{"compound": "bilayer of GaSe-type Ga2SeTe (Se-Ga-Ga-Te from the bottom) sliding from AbbA BaaB to AbbA CbbC stacking", "system": "site order: bottom to top, uppercase = anion", "method": "optB86b-vdW", "remark": "not checked against measurements; sensitive to the choice of valence shells", "interlayer binding energy (in AbbA CbbC stacking) [meV/Å²]": 18.79, "barrier to slide out of AbbA CbbC stacking [meV per unit cell]": 19.71, "sliding barrier per area (out of AbbA CbbC stacking) [meV/Å²]": 1.470, "E_barrier for interlayer sliding out of AbbA BaaB stacking [meV per unit cell]": 14.76, "peak interlayer shear stress (out of AbbA CbbC stacking) [MPa]": 326}
{"compound": "6-layer stack of BN in Ab Bc Ca Bc Ab Bc stacking", "system": "site order: bottom to top, uppercase = anion", "method": "rev-vdW-DF2", "remark": "not checked against measurements; this method probably binds layers somewhat too strongly", "per-interface interlayer cohesive energy [meV/Å²]": 21.42}
{"compound": "a bilayer of HfSSe (S-Hf-Se from the bottom) on SnS2 sliding from AbC AcB to AbC BaC stacking", "system": "sites lettered from the bottom, anions in capitals, strained to a common lattice", "method": "r2SCAN+rVV10", "remark": "not checked against measurements", "interlayer binding energy per unit area for the AbC BaC stacking [meV/Å²]": 16.29, "sliding energy barrier per unit cell out of AbC BaC stacking [meV per unit cell]": 19.92, "sliding energy barrier per unit area, starting from AbC BaC stacking [meV/Å²]": 1.707, "sliding energy barrier per unit cell out of AbC AcB stacking [meV per unit cell]": 8.82, "ideal interlayer shear strength for sliding from AbC BaC stacking [MPa]": 370}
{"compound": "4-layer GaS with AbbA BccB CaaC BccB stacking", "system": "site order: bottom to top, uppercase = anion", "method": "r2SCAN+rVV10", "remark": "not checked against measurements", "per-interface interlayer cohesive energy [meV/Å²]": 15.56, "electrostatic potential jump from the vacuum below to the vacuum above [mV]": -10.4, "P_2D (out of plane, positive upward) [pC/m]": -0.092}
{"compound": "5-layer stack of InSe in AbbA CaaC BccB CaaC AbbA stacking", "system": "site order: bottom to top, uppercase = anion", "method": "r2SCAN+rVV10", "remark": "not checked against measurements", "per-interface interlayer cohesive energy [meV/Å²]": 14.89, "electrostatic potential jump from the vacuum below to the vacuum above [mV]": 0.0, "P_2D (out of plane, positive upward) [pC/m]": 0.000}